{"formula": "bare (111) face of Pt", "case": "one impact of a neutral 6.8 eV Xe atom, target at 0 K, bombarded at 30° to the normal, line of incidence 1.53 and 1.72 Å from two Pt atoms in the top surface plane", "xc": "r2SCAN molecular dynamics", "remark": "one trajectory, not a mean", "final KE of the retained atoms (t = 417 fs) [eV]": 1.30, "net potential energy gained by the end of the 417 fs simulation [eV]": 1.60, "energy dissipated by the damping representing the surrounding solid by the end of the 417 fs run [eV]": 1.04}
{"formula": "bare (100) face of W", "case": "one impact of a neutral 8 eV He atom, incident along the normal, on a line that passes 0.90 Å from W at the top and 1.31 Å from W 1.5 Å below the top, slab at 0 K", "xc": "r2SCAN molecular dynamics", "remark": "one trajectory, not a mean", "final KE of the retained atoms (t = 117 fs) [eV]": 0.11, "net potential energy gained by the end of the 117 fs simulation [eV]": 0.28, "energy dissipated by the damping representing the surrounding solid by the end of the 117 fs run [eV]": 0.02}
{"formula": "Si(100)-(2×1), with one Br on each dimer atom", "case": "one impact of a neutral 5 eV H atom, incident along the normal, aimed at a point 0.1 Å from the highest Si atom, on a line that passes 0.77 Å from Br 2.1 Å above the top and 0.10 Å from Si at the top, slab at 0 K", "xc": "r2SCAN molecular dynamics", "remark": "the total energy wasn't well conserved; one trajectory, not a mean", "final KE of the retained atoms (t = 144 fs) [eV]": 1.93, "net potential energy gained by the end of the 144 fs simulation [eV]": 2.90, "energy dissipated by the damping representing the surrounding solid by the end of the 144 fs run [eV]": 0.10}
{"formula": "bare (110) face of Mo", "case": "one impact of a neutral 5 eV Cl atom, normal incidence, aimed 0.1 Å from the topmost Mo atom, impact parameters 0.10 Å to top-layer Mo and 1.47 Å to Mo lying 2.1 Å below the top, slab temperature 0 K", "xc": "r2SCAN molecular dynamics", "remark": "an atom too slow to escape was removed all the same; one trajectory, not a mean", "final KE of the retained atoms (t = 157 fs) [eV]": 2.81, "net potential energy gained by the end of the 157 fs simulation [eV]": 2.23, "energy dissipated by the damping representing the surrounding solid by the end of the 157 fs run [eV]": 0.10}